DFT results

crystal	space group	system	method	remark	result	measured
InAsO4	No. 82	-	MACE-MPA-0 (machine-learned potential)	-	bulk modulus K 23 GPa	-
YScIn2N4	No. 99	-	LC-ωPBE	-	calculated energy band gap 6.4 eV	-
NaLi2AgI4	No. 121	uniaxial ε_[110] = -4.5%, ε⊥ = 0	PBEsol	-	static k value 5	-
PdTeO3	No. 11	(001) biaxial strain, ε = -0.5%	HSE06	-	calculated energy band gap 2.0 eV	-
θ-Al2Cu	-	-	PET-OMAD-S (machine-learned potential)	-	E_form -0.2 eV per atom	formation enthalpy -40.2 kJ/mol (θ)
ScHfAg4	P4/mmm	-	AM05	-	V/N 18 A^3/atom	-
LaRhGe3	No. 107	-	PBEsol	-	lowest optical phonon frequency at Γ (imaginary shown as negative) 103.0 cm-1	-
Cu2MgGeS2Te2	Fmm2	-	HISS	doubtful	reciprocal of the direction-averaged inverse hole effective mass 0.436 mₑ	-
AgAlTe2	No. 115	constrained to the AgGaTe2 lattice	B1WC	-	calculated Eg^dir 1.456 eV	unstrained AgAlTe2 (chalcopyrite, I-42d): band gap 2.27 eV (direct)
GeAl2ZrO6	No. 164	-	MACE-MPA-0 (machine-learned potential)	doubtful: it relaxed to a cell whose proportions differ from the given one's by over 8%	E_form -2.6 eV per atom	-
BaSiTeO6	P-6c2	-	r²SCAN+D3(BJ)-ATM	-	E_form -2.3 eV per atom	-
W3ZnCd2Al6	Fmmm	-	PET-OMat-S (machine-learned potential)	-	E_form 0.1 eV per atom	-